Compound & Space group & Method & Compression modulus [GPa] & measured \\
\hline
Sc2BiAlO6 & R3 & MACE-MPA-0+D3(BJ) (machine-learned potential) & 160 & - \\
CdI$_{2}$ (cadmium iodide) & P4$_{2}$/nmc & r2SCAN+D3(BJ) & 13 & CdI2 (phase not stated): bulk modulus 17.4 GPa \\
Al3 As2 Sb1 & Imm2 & LDA & 67 & - \\
Mo1 W1 & Cmmm & PBE & 283 & - \\
Co1 Ni2 Sn6 & P-3m1 & SevenNet-0 (machine-learned potential) & 84 & - \\
Hf1 N8 Si5 & R-3m & MACE-MPA-0+D3(BJ) (machine-learned potential) & 284 & - \\
Si7 Sn1 & P-43m & LDA & 87 & - \\
Bi1 Na1 O6 Ru2 & R3 & MACE-MPA-0 (machine-learned potential) & 123 & - \\
In1 N4 Sc1 Y2 & I-4m2 & PET-MAD-S 1.6+D3(BJ) (machine-learned potential) & 178 & - \\
Ge2 Ni1 Ru1 & P4/mmm & SevenNet-l3i5 (machine-learned potential) & 166 & - \\
NaCdP & P63mc & PBEsol & 33 & - \\
Si3 Ta2 Zr3 & P6$_{3}$/mcm & MACE-MPA-0 (machine-learned potential) & 167 & - \\
rock-salt titanium carbide & Fm-3m & LDA & 280 & bulk modulus 247 GPa (initial value from lattice parameter compression, shock-based marker pressure scale, high-pressure X-ray diffraction) \\
Mn1 O4 Sn1 & Cmmm & PET-OMat-S (machine-learned potential) & 174 & - \\
Hf1 Mo1 N3 Ti1 & I4mm & MACE-MPA-0 (machine-learned potential) & 273 & - \\
GaAlAs2 & P3m1 & r2SCAN & 74 & - \\